Computed values

Q: What does GFN1-xTB (tight binding) give for Ga3AlNP3 [Pmm2]?
A: The elastic Debye temperature is 406.3 K.

Q: What does PBEsol give for Ca2LaYGa4Si4 [C2/m]?
A: The elastic Debye temperature is 372.0 K.

Q: What does r²SCAN give for tetragonal Cs2Na2Mg4Sb3As [I4mm, tetragonal]?
A: The elastic Debye temperature is 161.8 K.

Task: estimate the HSE06 result for orthorhombic W2Ru5Ir [Amm2, orthorhombic].
Answer: elastic Debye temperature 507.7 K

Q: What does PBEsol give for rhombohedral AgInSe2 [R-3m, rhombohedral]?
A: The elastic Debye temperature is 194.4 K.
Experiment gives AgInSe2 (chalcopyrite, I-42d) a Debye temperature of 138 K (single crystal).

Q: What does PBEsol give for monoclinic C4H14I2CoN2O6 [P21/c, monoclinic]?
A: The elastic Debye temperature is 233.8 K.

Q: What does r²SCAN give for hexagonal TaMoN2 [P-6m2, hexagonal]?
A: The elastic Debye temperature is 612.0 K.

Q: What does PBEsol give for monoclinic HfTi2PdNi3As4 [Pm, monoclinic]?
A: The elastic Debye temperature is 380.2 K.